DFT results

Ir solute atom at an Ru lattice site near the I2 SF on (0001) of Ru (No. 194) was studied in RPBE on r2SCAN geometries (remark: not checked against measurements), where its E_seg at the site nearest the fault plane, negative for binding equals -0.098 eV.

Within RPBE on r2SCAN geometries, Ir-site Cu at the energy barrier top for 1/6[11-2] shear on (111) in Ir (No. 225) (remark: not checked against measurements) is found to have an E_seg at the site nearest the fault plane, negative for binding of -0.181 eV.

Y on Cu's site at the coherent twin boundary on (111) in Cu (Fm-3m) was studied in PBEsol on r2SCAN geometries (remark: not checked against measurements), where its E_seg at the site nearest the fault plane, negative for binding equals -0.031 eV.

H interstitial at the (111) ISF in AlSb (No. 216) (q = +1) was studied in r2SCAN meta-GGA (remark: not checked against measurements), where its minimum segregation energy over sites in the planar fault, for the side of the polar fault on which the defect has the lower energy, negative if bound to the fault equals -0.031 eV.

Within r2SCAN (VASP), Ga-site Tl at the (111) ISF in GaAs (No. 216) (q = 0) (remark: not checked against measurements) is found to have an E_seg at the site nearest the fault plane, negative for binding of -0.038 eV.

Within PBEsol on r2SCAN geometries, Si on Ga's site at the I1 stacking fault on (0001) in GaN (P63mc) (charge +1) (remark: not checked against measurements) is found to have a dopant segregation energy at the site closest to the fault plane, taken from the side of the polar fault with the lower dopant energy, negative values meaning segregation is favored of 0.001 eV and a minimum segregation energy over sites near the planar fault, for the side of the polar fault on which the defect has the lower energy, negative if bound to the fault of 0.002 eV.

Within PBEsol on r2SCAN geometries, Ta replacing Ag at the coherent twin interface with (111) twin plane in Ag (No. 225) (remark: not checked against measurements) is found to have an E_seg at the site nearest the fault plane, negative for binding of 0.071 eV and a segregation energy at the lowest-energy site near the fault (negative = bound) of 0.013 eV.

Ta in place of one Si atom 3.0 Å below the Co/Si-terminated CoSi(100) surface was studied in BEEF-vdW on rescaled rev-vdW-DF2 geometries (remark: the same calculation in rev-vdW-DF2 missed its lab check on pure metals), where its segregation energy E_seg with respect to the same type of site at a depth of 4.4 Å (negative if this site is favoured) equals -0.07 eV.